First-principles data

Compound	Space group	Case	Method	Remark	Result
Si-N hydrolysis in Si(NH2)3-N(SiH3)2 (SiN cluster model, aqueous, ethylenediamine-assisted)	-	3 additional explicit H₂O, etchant at 1 mol L⁻¹, alternative pathway (associative) rather than the lowest found	ωB97M-V/SMD//B3LYP-D4	this method missed its lab check; ωB97M-V's Si-N barriers are far below those from measured etch rates	Δ‡G at 25 °C (greatest increase from the reactants or any preceding local minimum) 90.7 kJ/mol
monoclinic HfO2	P2_1/c	point defect Rh_Hf, most stable geometry for each charge state	DD-r²SCAN	the spin is unsure; not checked against measurements	relaxation volume (charge state +1, electron reservoir at the VBM) -2.0 Å³; relaxation volume ΔV_rel of the +1 charge state, Fermi energy at the conduction band edge -0.7 Å³
Gd-substituted polar orthorhombic HfO2 with Gd on 6.25% of cation sites and 1.56% of the O sites vacant to compensate it	-	coherently strained (111) film, +3% biaxial, disorder represented by one Hf30Gd2O63 quasirandom cell, single ferroelectric domain, 1-axis long, 3-axis parallel to the fluorite-referenced polarization	DFT (PBEsol)	not checked against measurements	elastic stiffness coefficient c11 (Voigt notation) 197 GPa; elastic stiffness coefficient c22 (Voigt notation) 329 GPa; elastic stiffness coefficient c33 (Voigt notation) 334 GPa; elastic stiffness coefficient c23 (Voigt notation) 86 GPa; elastic stiffness coefficient c13 (Voigt notation) 38 GPa; elastic stiffness coefficient c12 (Voigt notation) 55 GPa
Si2N2O	-	O knock-on, sinoite structure, c < b < a, PKA bonded to 2 Si, 200-atom supercell, 0 K, recoil along [-0.25 0.08 -1], 75° from the direction to a bonded neighbor, impact parameter 0.5 Å with the Si atom 4.8 Å ahead, single trajectory, PKA energy 10.9 eV	r²SCAN molecular dynamics	-	PKA kinetic energy at t = 2.94 fs 10.23 eV; PKA kinetic energy at t = 3.92 fs 9.82 eV; PKA kinetic energy at t = 5.91 fs 8.87 eV; PKA kinetic energy at t = 9.01 fs 7.21 eV; PKA kinetic energy at t = 12.38 fs 5.36 eV; PKA kinetic energy at t = 19.06 fs 2.56 eV
free-standing (111) slab of polar orthorhombic (Pca21) Hf0.5Zr0.5O2 with 8 cation layers	-	polarized along c, alternating planes of hafnium and zirconium, F⁻ attached to the positive face and fluorine substituted for oxygen on the negative face, 1 of each per 45 Å²	r²SCAN+rVV10	not checked against measurements	bulk-referenced out-of-plane strain between cation planes 7 and 8 (labeled from the face with positive bound polarization charge) -0.4 %
vanadium interstitial in amorphous Ti37Al27C36	-	inserted into the largest voids, then relaxed, average over sites	DFT (r2SCAN)	not checked against measurements; a learned potential made the glass; the glass settled further at some sites	formation energy with μ_V = E(bulk V) 0.28 eV
O/h-BN (one atom on a pristine free-standing monolayer)	-	where the atom lands	r²SCAN+rVV10	-	perpendicular distance to the sheet mid-plane 1.43 angstrom; Bader net charge Q_O -0.84 e; magnetic moment in the PAW sphere of O 0.00 μB; minimum O(guest)–B(sheet) distance 1.47 angstrom; minimum O(guest)–N(sheet) distance 1.51 angstrom; largest shift in position of a sheet atom 0.57 angstrom
the gas-phase dissociation FeCl(CO)3 → Fe(CO)3 + Cl	-	-	PBE0-D3(BJ)//ωB97X-D3(BJ)	not checked against measurements; a ground state's spin is unsure	bond cleavage energy at 0 K 3.46 eV
ZrO2	P42/nmc	interstitial H	DD-RSH-CAM	this method missed its lab check	ε(-1/+1) − E_v 4.77 eV; E_c − ε(-1/+1) 1.90 eV
[WO2(C6H5O7)(OH)]²⁻(aq)	-	distorted octahedral, singlet, ligand bound by 1 alcohol O and 2 carboxyl O, protonated at carboxyl O; ligand, in any protonation state: citrate	B3LYP-D4/C-PCM with no outer waters	-	highest harmonic vibrational frequency 3779 cm⁻¹
Cl substituting for Cu at the (112)[1-10] symmetric tilt grain boundary in θ-CuAl2	-	most stable site, one solute atom per 0.83 nm²	DFT (r2SCAN)	-	closest Cl-Al separation at the solute atom 2.27 angstrom; Bader charge of solute Cl -1.10 e; V_Vor(Cl solute) 18.4 Å³
MoP	P-6m2	substrate-free layer, 3.08 nm thick, parallel to the (10-10) plane, asymmetric slab of 22 atomic layers, P-terminated top surface	PBEsol on rescaled r²SCAN geometries	this method missed its lab check on elements' work functions	mean work function φ (upper and lower surfaces) 4.85 eV
gaseous Fe(CO)4	-	-	ωB97M-V//PBE0-D3(BJ)	a ground state's spin is unsure	ground-state spin multiplicity 3
β-Ga2O3	C2/m	point defect N_O, charge +2, spin 1/2, on the O site with 3 Ga at a mean 1.91 Å, about C1 symmetry, nucleus: O with 1 N at 1.35 Å and 1 Ga at 1.96 Å, 1.35 Å from the atom with the most spin	hybrid DFT (HSE06)	-	¹⁷O HFC principal value A_ii (lowest in magnitude) 13.2 MHz; intermediate-magnitude principal value of the ¹⁷O hyperfine tensor 16.2 MHz; ¹⁷O A-tensor eigenvalue of largest magnitude -116 MHz; core spin-polarisation contribution to A_iso(¹⁷O) 35.5 MHz
wurtzite AlN with Zn on 16.7% of the cation sites and Hf on 16.7% of the cation sites	-	(0001) film at -1% biaxial strain, one quasi-random Al32Zn8Hf8N48 cell	DFT (r2SCAN)	not checked against measurements	static dielectric constant in the c-plane, strain-clamped 9.38; static dielectric constant along c at fixed strain 12.48
gas-phase reaction Si(NEt2)(OMe)3 → SiH(OMe)3 + EtN=CHMe	-	-	ωB97M-V//PBE0-D3(BJ)	not checked against measurements	enthalpy of reaction at 298 K 149.3 kJ/mol; ΔG (298 K, 1 bar) 90 kJ/mol; ΔG (500 K, 1 bar) 48 kJ/mol; ΔG (700 K, 1 bar) 6 kJ/mol
gas-phase reaction PCl3 + NH3 → PCl2(NH2) + HCl	-	-	transition-state theory on ωB97M(2)//PBE0-D3(BJ)	not checked against measurements; the barrier from the reactants' complex may be much higher	log10 of the rate per molecule in s⁻¹ at a co-reactant partial pressure of 100 Pa and 200 °C -1.9; log10 of the rate per molecule in s⁻¹ at a co-reactant partial pressure of 100 Pa and 300 °C -1.1; log10 of the rate per molecule in s⁻¹ at a co-reactant partial pressure of 100 Pa and 400 °C -0.5
La3Ni4Ga2	C2/m	r2SCAN-optimized geometry with lattice parameters b < c < a	LAK + Boltzmann transport with a constant mean free path	not checked against measurements	relative resistivity change in a transverse magnetic field (orbital effect, averaged over three axes, B times mean free path of 100 T nm) 3.1 %; relative resistivity change in a transverse magnetic field (orbital effect, averaged over three axes, B times mean free path of 1000 T nm) 72 %; ordinary (orbital) longitudinal magnetoresistance averaged over three axes at a field–mean-free-path product of 100 T nm 1.6 %; ordinary (orbital) longitudinal magnetoresistance averaged over three axes at a field–mean-free-path product of 1000 T nm 28 %
gaseous Ru(OMe)	-	name: methoxoruthenium	B2GP-PLYP-D3(BJ)//ωB97X-D3(BJ)	not checked against measurements	vertical ionisation energy (VIE) 7.38 eV; adiabatic ionization energy 7.21 eV
P impurity at the Sigma 3 (111) symmetric tilt boundary about [1-10] in bcc Mo	-	one solute per 0.69 nm² of boundary area	DFT (PBEsol)	only its sign in r2SCAN was checked against measurements	ΔW_sep per solute atom (Rice-Wang), solute at the most stable site of either fracture surface, negative for embrittlement -0.65 eV
interstitial H at the coincidence interface of tetragonal MoSi2(110) with β-Si3N4(0001)	-	1 solute per 0.53 nm², 3:1 surface unit cell match, twist angle 29.9°, Si3N4 strain 3.1% and 2.8%	RPBE	the same calculation in r2SCAN missed its lab check; an idealized interface, with no sites tried inside the Si3N4; the fracture surfaces are metastable; includes a transfer of charge that parted faces wouldn't have	Rice-Wang strengthening energy per solute atom (positive = strengthening, negative = embrittling), solute remaining on the Si3N4 surface -0.72 eV
GeTe	R3m	polar rhombohedral structure, in tension along [10-10], other stresses relaxed	RPBE	-	true stress at 1% tensile strain 0.54 GPa; true stress at 1.75% tensile strain 0.85 GPa; true stress at 2.1% tensile strain 0.96 GPa; true stress at 2.5% tensile strain 1.00 GPa
Be–S pair (neutral atoms, isolated)	-	lowest-energy state found, with respect to the isolated atoms	scalar-relativistic Hartree-Fock	not checked against measurements	pair interaction energy at an interatomic distance of 0.7 Å 76.15 eV; pair interaction energy at an interatomic distance of 0.8 Å 51.35 eV; pair interaction energy at an interatomic distance of 0.9 Å 35.12 eV; pair interaction energy at an interatomic distance of 1 Å 23.13 eV; pair interaction energy at an interatomic distance of 1.1 Å 14.15 eV; pair interaction energy at an interatomic distance of 1.2 Å 7.801 eV
Si–Zr pair (neutral atoms, isolated)	-	lowest state identified, atoms colliding head-on, vs. initial relative kinetic energy	scalar-relativistic ωB97M-V	not checked against measurements	minimum interatomic separation R_min in a collision at 1 eV 1.790 angstrom; minimum interatomic separation R_min in a collision at 3 eV 1.701 angstrom; minimum interatomic separation R_min in a collision at 10 eV 1.520 angstrom; minimum interatomic separation R_min in a collision at 30 eV 1.295 angstrom; minimum interatomic separation R_min in a collision at 100 eV 1.022 angstrom; minimum interatomic separation R_min in a collision at 300 eV 0.755 angstrom